DFT results

According to optB88-vdW//r²SCAN+rVV10, trihydrido(trimethylamine)aluminium adsorbed on a full inhibitor layer of aniline (bound by aniline → C6H6N* + ½ H2; 1.9 per nm²), less one molecule per cell, on bare Ru(0001) (1.57 nm² cell) (remark: not checked against measurements) has a molecular adsorption energy (negative if bound) of -3.56 eV.